Calculated properties

Sr4Zr4O11 (Pm) by r2SCAN -> G 80.2 GPa, Young's modulus (Y) 202 GPa, negative ratio of transverse to axial strain 0.26, theoretical density 5.32 g/cc, bulk modulus (K) 138 GPa, universal elastic anisotropy index 0.06